With r²SCAN, we obtain for rhombohedral LaNiPt₂ (space group R-3m, No. 166) an average Bader volume per La atom of 19.6 Å³, an average Bader volume per Ni atom of 12.6 Å³ and an average Bader volume per Pt atom of 19.9 Å³. With r²SCAN+U, we obtain for tetragonal Rb₂CuPdF₆ (space group I4/mmm, No. 139) an average Bader volume per Rb atom of 22.8 Å³, an average Bader volume per Cu atom of 8.9 Å³, an average Bader volume per Pd atom of 14.1 Å³ and an average Bader volume per F atom of 13.4 Å³. With r²SCAN, we obtain for NH4Li2Be2F7 (space group Pnma) an average Bader volume per Li atom of 2.9 Å³, an average Bader volume per Be atom of 1.3 Å³, an average Bader volume per N atom of 14.8 Å³, an average Bader volume per H atom of 2.7 Å³ and an average Bader volume per F atom of 16.0 Å³. Calculations on RuBrCl5 (space group C2/c) with r²SCAN+rVV10 yield an average Bader volume per Ru atom of 12.6 Å³, an average Bader volume per Br atom of 31.9 Å³ and an average Bader volume per Cl atom of 26.6 Å³. Calculations on triclinic C₁₀H₁₈MgN₁₂O₆ (space group P-1, No. 2) with r²SCAN+rVV10 yield an average Bader volume per Mg atom of 4.6 Å³, an average Bader volume per C atom of 8.6 Å³, an average Bader volume per O atom of 17.7 Å³, an average Bader volume per N atom of 13.7 Å³ and an average Bader volume per H atom of 3.1 Å³. Calculations on LaSc4Ga5 (space group P4/mmm) with r²SCAN yield an average Bader volume per La atom of 23.5 Å³, an average Bader volume per Sc atom of 12.4 Å³ and an average Bader volume per Ga atom of 25.6 Å³. Calculations on tetragonal HfZr₂Ge₂ (space group P4/mbm, No. 127) with r²SCAN yield an average Bader volume per Hf atom of 18.9 Å³, an average Bader volume per Zr atom of 16.0 Å³ and an average Bader volume per Ge atom of 22.7 Å³. With r²SCAN, we obtain for orthorhombic AgAl (space group Pmmn, No. 59) an average Bader volume per Ag atom of 20.1 Å³ and an average Bader volume per Al atom of 12.6 Å³. Calculations on KSmP4O12 (space group C2/c) with r²SCAN yield an average Bader volume per K atom of 20.8 Å³, an average Bader volume per Sm atom of 14.8 Å³, an average Bader volume per P atom of 2.9 Å³ and an average Bader volume per O atom of 16.1 Å³. Calculations on Cs2Pt(CO3)2 (space group C2/m) with r²SCAN yield an average Bader volume per Cs atom of 36.2 Å³, an average Bader volume per Pt atom of 22.7 Å³, an average Bader volume per C atom of 3.3 Å³ and an average Bader volume per O atom of 15.2 Å³. Calculations on ScNi3 (space group Pm-3m) with r²SCAN yield an average Bader volume per Sc atom of 9.2 Å³ and an average Bader volume per Ni atom of 13.4 Å³. With r²SCAN, we obtain for monoclinic FePSe (space group P2₁/c, No. 14) an average Bader volume per Fe atom of 9.9 Å³, an average Bader volume per P atom of 15.6 Å³ and an average Bader volume per Se atom of 17.8 Å³. Calculations on monoclinic KAuCl₃ (space group P2₁/c, No. 14) with r²SCAN+rVV10 yield an average Bader volume per K atom of 21.1 Å³, an average Bader volume per Au atom of 21.5 Å³ and an average Bader volume per Cl atom of 29.8 Å³. Calculations on SrNi2RuGa4 (space group R-3m) with r²SCAN yield an average Bader volume per Sr atom of 20.7 Å³, an average Bader volume per Ni atom of 15.2 Å³, an average Bader volume per Ru atom of 16.2 Å³ and an average Bader volume per Ga atom of 17.3 Å³. With r²SCAN, we obtain for rhombohedral Ba₂Mg₆ZnAl (space group R-3m, No. 166) an average Bader volume per Ba atom of 34.9 Å³, an average Bader volume per Mg atom of 15.0 Å³, an average Bader volume per Zn atom of 61.8 Å³ and an average Bader volume per Al atom of 71.0 Å³. With r²SCAN, we obtain for Y10In3Sn3 (space group P-62m) an average Bader volume per Y atom of 20.8 Å³, an average Bader volume per In atom of 42.6 Å³ and an average Bader volume per Sn atom of 43.4 Å³. With r²SCAN+rVV10, we obtain for C8H10Cl6Mo2O5S (space group P-1) an average Bader volume per Mo atom of 11.1 Å³, an average Bader volume per H atom of 6.3 Å³, an average Bader volume per C atom of 10.4 Å³, an average Bader volume per O atom of 15.7 Å³, an average Bader volume per S atom of 5.4 Å³ and an average Bader volume per Cl atom of 30.0 Å³. Calculations on Ca2Au3Zn5 (space group P-4m2) with r²SCAN yield an average Bader volume per Ca atom of 14.0 Å³, an average Bader volume per Au atom of 25.7 Å³ and an average Bader volume per Zn atom of 17.9 Å³. Calculations on hexagonal Pr₅Co₁₉B₆ (space group P6/mmm, No. 191) with r²SCAN yield an average Bader volume per Pr atom of 17.6 Å³, an average Bader volume per Co atom of 12.5 Å³ and an average Bader volume per B atom of 8.6 Å³. With r²SCAN, we obtain for triclinic lanthanum(III) selenite (space group P-1, No. 2) an average Bader volume per La atom of 18.1 Å³, an average Bader volume per Se atom of 17.3 Å³ and an average Bader volume per O atom of 15.8 Å³. With r²SCAN+rVV10, we obtain for monoclinic C₆H₅ClN₂O (space group P2₁/c, No. 14) an average Bader volume per C atom of 8.8 Å³, an average Bader volume per H atom of 5.2 Å³, an average Bader volume per O atom of 18.4 Å³, an average Bader volume per N atom of 15.4 Å³ and an average Bader volume per Cl atom of 28.7 Å³. With r²SCAN, we obtain for Al2SnO5 (space group Cmcm) an average Bader volume per Al atom of 3.3 Å³, an average Bader volume per Sn atom of 10.4 Å³ and an average Bader volume per O atom of 14.1 Å³. With r²SCAN, we obtain for monoclinic Sc₂Zr₄Ge₃C₃ (space group C2/c, No. 15) an average Bader volume per Sc atom of 10.4 Å³, an average Bader volume per Zr atom of 13.7 Å³, an average Bader volume per Ge atom of 25.7 Å³ and an average Bader volume per C atom of 15.7 Å³. With r²SCAN+rVV10, we obtain for CsLiTe2 (space group I-42d) an average Bader volume per Cs atom of 42.7 Å³, an average Bader volume per Li atom of 4.2 Å³ and an average Bader volume per Te atom of 54.1 Å³. Calculations on orthorhombic AuGeSe (space group Pca2₁, No. 29) with r²SCAN yield an average Bader volume per Au atom of 22.1 Å³, an average Bader volume per Ge atom of 17.3 Å³ and an average Bader volume per Se atom of 23.9 Å³. With r²SCAN, we obtain for monoclinic CaZnTeO₅ (space group C2/c, No. 15) an average Bader volume per Ca atom of 12.7 Å³, an average Bader volume per Zn atom of 10.7 Å³, an average Bader volume per Te atom of 8.5 Å³ and an average Bader volume per O atom of 14.3 Å³. With r²SCAN, we obtain for tetragonal La₂Pt₄GaSi₃ (space group P-4m2, No. 115) an average Bader volume per La atom of 20.1 Å³, an average Bader volume per Pt atom of 23.3 Å³, an average Bader volume per Ga atom of 13.2 Å³ and an average Bader volume per Si atom of 13.0 Å³. With r²SCAN, we obtain for rhombohedral BaTcF₆ (space group R-3, No. 148) an average Bader volume per Ba atom of 23.1 Å³, an average Bader volume per Tc atom of 10.4 Å³ and an average Bader volume per F atom of 13.6 Å³. Calculations on monoclinic Sr₂UPuO₆ (space group P2₁/c, No. 14) with r²SCAN+U yield an average Bader volume per Sr atom of 17.2 Å³, an average Bader volume per U atom of 15.4 Å³, an average Bader volume per Pu atom of 18.2 Å³ and an average Bader volume per O atom of 15.3 Å³. Calculations on orthorhombic RbIBr₃ (space group Pmmn, No. 59) with r²SCAN+rVV10 yield an average Bader volume per Rb atom of 30.0 Å³, an average Bader volume per I atom of 32.9 Å³ and an average Bader volume per Br atom of 38.7 Å³. Calculations on hexagonal Zr₅CuBi₃ (space group P6₃/mcm, No. 193) with r²SCAN yield an average Bader volume per Zr atom of 17.1 Å³, an average Bader volume per Cu atom of 19.2 Å³ and an average Bader volume per Bi atom of 30.8 Å³. With r²SCAN, we obtain for hexagonal Lu₅Si₃B (space group P6₃/mcm, No. 193) an average Bader volume per Lu atom of 15.3 Å³, an average Bader volume per Si atom of 29.3 Å³ and an average Bader volume per B atom of 17.4 Å³.